Calculated properties

crystal; system; theory; remark; result
hydroxylated anatase TiO2(001), with 4.7 terminal OH per nm²; "Br atom (in Br2HOTi; bonded to Ti; one of 2 alike) of the adsorbed product of the step O-TiBr3* + H2O → O-TiBr2(OH)* + HBr (earlier: TiBr4 binds at O-H and loses Br as HBr), coverage 0.78 per nm²"; HSE06 ΔSCF on r2SCAN+rVV10 geometries; "not checked against measurements; the real surface's full reconstruction is left out; the product may have lower forms"; core-level Br 3d5/2 binding-energy shift (relative to Br bonded to Ti in gaseous TiBr4) -1.73 eV
amorphous HfO₂ surface at a coverage of 6.7 OH per nm²; Br atom (bonded to Si, and to Hf of the surface) of intact adsorbed SiBr4, coverage 0.84 × 10¹⁴ cm⁻²; HSE06 ΔSCF on r2SCAN+rVV10 geometries; "not checked against measurements; one small patch, and a learned potential made the glass; at best metastable, as a reacted form is lower"; core-level Br 3d5/2 binding-energy shift (relative to Br bonded to Si in gaseous SiBr4) -3.34 eV
hydroxylated (0001) surface of α-Al₂O₃ with a bridging OH density of 15.3 nm⁻²; "Br atom (in AlBr2; bonded to Al; accepting an H bond from O; one of 2 alike) of the adsorbed product of the step O-H* + AlBr3 → O-AlBr2* + HBr, coverage 0.73 × 10¹⁴ cm⁻²"; PBEsol ΔSCF on r2SCAN+rVV10 geometries; "not checked against measurements; the product may have lower forms"; core-level Br 3d5/2 binding-energy shift (relative to Br bonded to Al in gaseous AlBr3) -3.80 eV
bare Mo(110); "Br atom (bonded to Ti, and to 3 Mo of the surface; one of 2 alike) of intact adsorbed TiBr4, coverage 0.89 per nm²"; PBEsol ΔSCF on r2SCAN+rVV10 geometries; "not checked against measurements; partly dissociated, with a bond stretched by over 18%; at best metastable, as a reacted form is lower"; core-level Br 3d5/2 binding-energy shift (relative to Br bonded to Ti in gaseous TiBr4, after adding the adsorbate-free surface's work function) -1.36 eV